compound  method  remark  newly formed Ru–I bond distance in product 1 [Å]  Mayer bond index for the Ru-I bond formed in the first product  Hirshfeld charge of Ru in the first product [e]
metathesis reaction RuCl4 + SiH2I2 → RuCl3I + SiH2ClI in the gas phase  ωB97X-D3(BJ)  a ground state's spin is unsure  2.47  1.24  0.44